{"compound": "SrCaZr2O6", "space_group": "P4/mmm", "method": "DFT-PBEsol", "remark": "doubtful", "hole conductivity effective mass (directional harmonic mean) [mₑ]": 1.239}